- c-boron nitride, Fe substituting for B (Fe_B), under the most favourable growth conditions for the dopant, Δμ_Fe = 0 eV and Δμ_B = -1.6 eV relative to the elemental phases: r2SCAN with HSE06 band edges (remark: not checked against measurements) defect formation energy ΔHD,q (q = +2, EF = EV) 3.40 eV, defect formation energy ΔHD,q (q = +1, EF = EV) 3.17 eV, defect formation energy ΔHD,q (q = 0, EF = EV) 5.42 eV, defect formation energy ΔHD,q (q = -1, EF = EV) 9.00 eV, defect formation energy ΔHD,q (q = -2, EF = EV) 14.75 eV, defect formation energy E^f for a mid-gap Fermi level 5.42 eV
- α-germanium(II) telluride, Cu substituting for Ge (Cu_Ge), under the most favourable growth conditions for the dopant, Δμ_Cu = -0.2 eV and Δμ_Ge = 0 eV relative to the elemental phases: r2SCAN+rVV10 with HSE06 band edges + a hydrogenic model with r2SCAN's band mass (remark: not checked against measurements) defect formation energy ΔHD,q (q = 0, EF = EV) 0.47 eV
- alpha-trisilicon tetranitride, C substituting for Si (C_Si), substituting at Wyckoff site 6c with 4 N around it at a mean 1.74 Å, best-case growth environment for doping, C at 0 eV and Si at -1.6 eV versus their elemental reservoirs: r2SCAN with HSE06 band edges (remark: not checked against measurements) defect formation energy ΔHD,q (q = 0, EF = EV) 4.26 eV, defect formation energy ΔHD,q (q = -1, EF = EV) 8.66 eV, defect formation energy ΔHD,q (q = -2, EF = EV) 13.59 eV, defect formation energy E^f for a mid-gap Fermi level 4.26 eV
- rock-salt magnesium monoxide, As substituting for Mg (As_Mg), μi = μi(pure element) for every species: HSE06 (remark: not checked against measurements) defect formation energy ΔHD,q (q = -2, EF = EV) 19.84 eV, defect formation energy ΔHD,q (q = -3, EF = EV) 25.86 eV